{"formula": "Ge3Si3N8", "sg": "Pm", "case": "neutral Si vacancy (site 2 of 3), 28-atom cell, from the pure elements", "xc": "GGA-PBE", "formation energy [eV]": 11.1}
{"formula": "trigonal WMoSe3Te", "sg": "#156", "case": "neutral Se vacancy (site 3 of 3), supercell size: 24 atoms, reference: pure elements", "xc": "SevenNet-0+D3(BJ) (machine-learned potential)", "formation energy [eV]": 3.2}
{"formula": "aluminum arsenide (AlAs)", "case": "(110) surface, 8.1 Å thick film", "xc": "GGA-PBE", "mean distance to the nearest neighbour [Å]": 2.457, "distance between the film's outermost nuclei [Å]": 6.566, "shortest distance between two atoms [Å]": 2.446}
{"formula": "monoclinic manganese iron boride (MnFeB8)", "sg": "#10", "case": "(110) surface, 7.5 Å thick film", "xc": "GGA-PBE", "work function [eV]": 5.0}
{"formula": "monoclinic ordered Ge0.8Si0.2", "sg": "#12", "case": "neutral Si vacancy, supercell of 30 atoms, under silicon-rich conditions", "xc": "MACE-MPA-0 (machine-learned potential)", "formation energy [eV]": 1.8}
{"formula": "Cs2PbO3", "sg": "Cmcm", "case": "N substituting for O (3-fold site), 16.7% N", "xc": "GGA-PBE", "net spin moment of the cell [μB]": 1, "largest spin moment on one atom [μB]": 0.308}
{"formula": "trigonal ordered In0.5Ga0.5P", "sg": "#156", "xc": "GGA-PBE", "calculated widest gap near the Fermi level [eV]": 0.502, "calculated gap between filled and empty levels [eV]": 0.502, "measured": "In0.5Ga0.5P (alloy, F-43m): band gap = 1.98 eV"}
{"formula": "cubic hafnium nickel germanide (Hf4Ni7Ge6)", "sg": "#229", "xc": "rev-vdW-DF2", "density of states within about 0.4 eV of the Fermi level [states/eV per atom]": 0.748}
{"formula": "rutile MoO2", "sg": "P42/mnm", "case": "(100) surface, 4.7 Å film", "xc": "MACE-MPA-0 (machine-learned potential)", "surface energy [J/m²]": 1.2}
{"formula": "Ge3SSeTe", "sg": "Cm", "xc": "GGA-PBE", "volume [Å³ per atom]": 25}
{"formula": "NiPt intermetallic", "case": "(110) slab, around 8 Å thick, {100} surface in the parent cubic setting, substitutional Au on the outermost Pt sites", "xc": "GGA-PBEsol", "density of states within about 0.2 eV of the Fermi level [states/eV per atom]": 1.472, "spin polarisation near the Fermi level [%]": -69.49, "largest spin moment on one atom [μB]": 0.734}
{"formula": "tetragonal W2Ni intermetallic", "sg": "#139", "case": "(110) surface, 9.0 Å thick film", "xc": "RPBE", "density of states within about 0.2 eV of the Fermi level [states/eV per atom]": 1.750}